First-principles data

According to DFT-PBEsol, layered perovskite Sr2MoO4 (I4/mmm) (-2.4% uniaxial strain along [110]) has a mean transverse strain ε_trans of 0.842 %.

According to DFT-PBEsol, LaYAl2O6 (I-42m) (-1% uniaxial strain along [001]) has a mean transverse strain ε_trans of 0.315 %.

At the DFT-PBE level, Pb2SnTiO6 (P4mm) (+2.4% uniaxial strain along [110]) shows a mean transverse strain ε_trans of -0.973 %.

According to DFT-PBEsol, hexagonal diamond Si (P63/mmc) (+1.2% uniaxial strain along [1-100]) has a mean transverse strain ε_trans of -0.233 %.

According to DFT-PBEsol, TiWCr2C2 (P4mm) (+0.75% uniaxial strain along [110]) has a mean transverse strain ε_trans of -0.134 %.

At the DFT-PBEsol level, SiGe (P3m1) (-1% uniaxial strain along [0001]) shows a mean transverse strain ε_trans of 0.175 %.

At the rev-vdW-DF2 level, Fe2PCl (P4mm) (+2% uniaxial strain along [110]) shows a mean transverse strain ε_trans of -0.356 %.

According to DFT-PBEsol, wurtzite CdS (-2.4% uniaxial strain along [11-20]) has a mean transverse strain ε_trans of 0.853 %.

According to DFT-PBEsol, TiSi5C6 (P3m1) (-0.5% uniaxial strain along [11-20]) has a mean transverse strain ε_trans of 0.092 %.

According to DFT-PBEsol, SrBi2O6 (P-31m) (+3% uniaxial strain along [0001]) has a mean transverse strain ε_trans of -0.527 %.

At the DFT-PBE level, PbRe2O6 (R-3m) (-2.4% uniaxial strain along [0001]) shows a mean transverse strain ε_trans of -0.100 %.

At the DFT-PBEsol level, PbSrTi2O6 (P4mm) (-3% uniaxial strain along [110]) shows a mean transverse strain ε_trans of 1.201 %.